Computed values

Q: What does WC give for GdNi5 [P6/mmm]?
A: The mean density of states in a window of roughly ±0.4 eV centred on E_F is 1.215 states/eV per atom, the spin polarization ratio near the Fermi energy is -17.62 % and the largest atomic spin magnetic moment is 6.893 Bohr magnetons.